Calculated properties

When an O atom (bonded to 2 In and 2 Zn; to 2 In and 1 Zn without the defect; 3.08 Å from the defect) at interstitial H (charge +1; as a hydroxyl; nearest metals Zn at 2.4 Å, Zn at 2.6 Å, In at 2.7 Å, Ga at 3.0 Å and In at 3.0 Å) in amorphous InGaZnO4 (cooled at 270 K/ps) is calculated with r2SCAN meta-GGA (remark: such values missed their lab check; a learned potential made the glass; includes a lasting rearrangement of the glass), the quadrupole coupling C_Q of ¹⁷O is 4.04 MHz and the field-gradient asymmetry η is 0.61.